Calculated properties

According to r²SCAN, titanium disilicide [Fddd] (C54-type structure, setting with b < a < c, sheared along [01̄1] on the (011) plane, remaining stresses relaxed to zero) has a relative volume change at 21% shear strain of 1.2 %, a relative volume change at 24.5% shear strain of 1.8 %, a relative volume change at 26.2% shear strain of 2.2 % and a relative volume change at 28% shear strain of 2.5 %.
At the r²SCAN level, InP [F-43m] (under a constant hydrostatic tension of 2 GPa, in tension along [111], other stresses relaxed, stress and strain counted from the hydrostatic state) shows a volumetric strain at a tensile strain of 1% of 0.6 %, a volumetric strain at a tensile strain of 2.5% of 1.6 %, a volumetric strain at a tensile strain of 5% of 3.2 %, a volumetric strain at a tensile strain of 7.5% of 5.1 %, a volumetric strain at a tensile strain of 10% of 7.0 % and a volumetric strain at a tensile strain of 12.5% of 9.2 %.
According to r²SCAN, aluminium nitride [P6₃mc] (WZ, (112̄2)[112̄3̄] shear loading, other σij = 0) has a relative volume change at 15.8% shear strain of -2.3 % and a relative volume change at 17.5% shear strain of -3.4 %.
At the r²SCAN level, tantalum metal [Im3̄m] ((110)[11̄0] shear loading, all other σij = 0) shows a relative volume change at 1.4% shear strain of 0.0 %, a relative volume change at 3.5% shear strain of 0.0 %, a relative volume change at 7% shear strain of 0.2 %, a relative volume change at 8.8% shear strain of 0.2 %, a relative volume change at 9.6% shear strain of 0.3 % and a relative volume change at 10.5% shear strain of 0.4 %.
At the r²SCAN level, gallium(III) arsenide [F4̄3m] (under uniaxial compression along [100], all other stress components relaxed) shows a volumetric strain (expansion positive) under 24% compressive strain of -7.9 %, a volumetric strain (expansion positive) under 26% compressive strain of -8.8 % and a volumetric strain (expansion positive) under 28% compressive strain of -9.6 %.
At the r²SCAN level, ruthenium metal [P6₃/mmc] (under hydrostatic tension) (remark: past the first instability in r2SCAN) shows a volumetric strain at 10% mean normal strain of 33.1 %, a volumetric strain at 12% mean normal strain of 40.5 %, a volumetric strain at 14% mean normal strain of 48.1 %, a volumetric strain at 16% mean normal strain of 56.0 % and a volumetric strain at 18% mean normal strain of 64.1 %.
According to r²SCAN, ZrO2 [P42/nmc] (tetragonal structure, in shear on (010) along [001], other stresses relaxed) has a relative volume change at 5.7% shear strain of 0.6 %, a relative volume change at 6.1% shear strain of 0.7 % and a relative volume change at 7% shear strain of 1.0 %.
According to r²SCAN, hafnium mononitride [Fm3̄m] (under uniaxial tension along [100], all other stress components relaxed) has a volumetric strain at a tensile strain of 1% of 0.7 %, a volumetric strain at a tensile strain of 2.5% of 1.7 %, a volumetric strain at a tensile strain of 5% of 3.5 % and a volumetric strain at a tensile strain of 7.5% of 5.3 %.
According to r²SCAN, wolfram [Im3̄m] (under uniaxial tension along [110], all other stress components relaxed) has a volumetric strain at a tensile strain of 1% of 0.4 %, a volumetric strain at a tensile strain of 2.5% of 1.1 %, a volumetric strain at a tensile strain of 5% of 2.4 %, a volumetric strain at a tensile strain of 7.5% of 3.7 %, a volumetric strain at a tensile strain of 10% of 5.0 % and a volumetric strain at a tensile strain of 12.5% of 6.4 %.
At the r²SCAN level, a periodically ordered alloy containing 1 C_Si per 16 Si lattice sites in elemental silicon [Fd3̄m] (Si₁₅C (F4̄3m), uncharged cell, stretched in the [111] direction with all other strains free to relax) shows a volumetric strain at a tensile strain of 1% of 0.7 %, a volumetric strain at a tensile strain of 2.5% of 1.7 %, a volumetric strain at a tensile strain of 5% of 3.4 %, a volumetric strain at a tensile strain of 7.5% of 5.2 %, a volumetric strain at a tensile strain of 8.8% of 6.2 % and a volumetric strain at a tensile strain of 10% of 7.1 %.
According to r²SCAN, metallic rhodium [Fm3̄m] ([111] tensile test at a constant confining pressure of 8 GPa, other stresses relaxed, stress and strain measured from the hydrostatically compressed state) (remark: run without spin, though a magnetic state lies lower at the highest stress; past the first instability in r2SCAN) has a volumetric strain at a tensile strain of 10% of 6.3 %, a volumetric strain at a tensile strain of 12.5% of 8.0 %, a volumetric strain at a tensile strain of 15% of 9.6 %, a volumetric strain at a tensile strain of 17.5% of 11.4 %, a volumetric strain at a tensile strain of 20% of 13.1 % and a volumetric strain at a tensile strain of 22.5% of 14.8 %.
According to r²SCAN, Ga2O3 [C2/m] (β-gallia-type structure, axes b < c < a, β = 104°, in hydrostatic tension) has a volumetric strain at 0.8% mean normal strain of 2.4 %, a volumetric strain at 2% mean normal strain of 6.1 % and a volumetric strain at 3% mean normal strain of 9.3 %.
At the r²SCAN level, LN [R3c] (LiNbO₃ prototype, [101̄0] tensile loading, all other stresses zero) shows a volumetric strain at a tensile strain of 1% of 0.5 %, a volumetric strain at a tensile strain of 2.5% of 1.4 %, a volumetric strain at a tensile strain of 5% of 3.0 %, a volumetric strain at a tensile strain of 7.5% of 4.7 %, a volumetric strain at a tensile strain of 8.8% of 5.7 % and a volumetric strain at a tensile strain of 10% of 7.1 %.
At the r²SCAN level, GaP [F-43m] (in tension along [100], other stresses relaxed) shows a volumetric strain at a tensile strain of 15% of 7.8 %, a volumetric strain at a tensile strain of 17.5% of 9.5 %, a volumetric strain at a tensile strain of 20% of 11.3 %, a volumetric strain at a tensile strain of 22.5% of 13.2 %, a volumetric strain at a tensile strain of 25% of 15.2 % and a volumetric strain at a tensile strain of 27.5% of 17.1 %.
At the r²SCAN level, lithium metatantalate [R3c] (LiNbO₃ prototype, [0001] compression, all other stresses zero) shows a volumetric strain (expansion positive) under 0.8% compressive strain of -0.3 %, a volumetric strain (expansion positive) under 2% compressive strain of -0.8 %, a volumetric strain (expansion positive) under 4% compressive strain of -1.6 %, a volumetric strain (expansion positive) under 6% compressive strain of -2.4 %, a volumetric strain (expansion positive) under 8% compressive strain of -3.2 % and a volumetric strain (expansion positive) under 10% compressive strain of -4.0 %.
At the r²SCAN level, GaN [P63mc] (wurtzite structure, in biaxial tension in (10-10), equal strains in the plane, free along its normal) (remark: past the first instability in r2SCAN) shows a relative volume change at 14% biaxial strain of 21.6 %, a relative volume change at 16% biaxial strain of 24.9 %, a relative volume change at 18% biaxial strain of 28.5 % and a relative volume change at 20% biaxial strain of 31.7 %.